Simulation summary

Q: What does r2SCAN+rVV10 give for P substituting for O in K2H2MnOF5 (P21/m) (1 in 4) (remark: not the ground state)?
A: The net magnetic moment of the simulation cell (spin only) is 17 μ_B and the largest atomic spin magnetic moment is 3.426 μ_B.

Task: estimate the HISS result for NiAgCu2 (No. 160) (remark: doubtful).
Answer: net magnetic moment μ 0.24 μB/atom

Q: What does optPBE-vdW give for LaB4C4 (P-6m2) (remark: doubtful: the cell and its end members may not have kept one structure)?
A: The excess enthalpy over a mechanical mixture of P6/mmm LaC8 and P6/mmm LaB8 is -358.9 meV/atom.

Q: What does r2SCAN+SOC give for a neutral platinum vacancy (site 1 of 7) in Pt11In5 (No. 10) (32-atom host supercell)?
A: The density of electronic states g(E) within roughly 0.4 eV on either side of the Fermi level is 0.397 states/eV per atom.

Task: estimate the PBEsol result for aluminum on the arsenic site (next to 6 Os and 3 Zr) in ZrOsAs (No. 157) (substitution level 1/9).
Answer: energy of substitution -0.54 eV

Task: estimate the PET-OMAD-S (machine-learned potential) result for Sn2SiGe2 (No. 12).
Answer: Voigt–Reuss–Hill shear modulus 18.05 GPa, VRH-averaged elastic modulus E 49.52 GPa, Poisson's ratio from the Hill-averaged bulk and shear moduli 0.371, longitudinal wave speed cL in a polycrystal 3.742 km/s, polycrystalline transverse sound velocity 1.692 km/s and Debye temperature derived from elastic moduli 203.9 K

Task: estimate the optB88-vdW result for a neutral Ag-on-Pt antisite in PtPdAgGa (P4mm) (32-atom cell, from the pure elements) (remark: doubtful: it includes the strain energy of another functional's geometry).
Answer: E_form 0.89 eV

Task: estimate the r²SCAN result for the (11-20) surface of Mg4Pt2InAl (P-6m2) (11.2 Å film).
Answer: density of electronic states g(E) within roughly 0.2 eV on either side of the Fermi level 0.478 states/eV per atom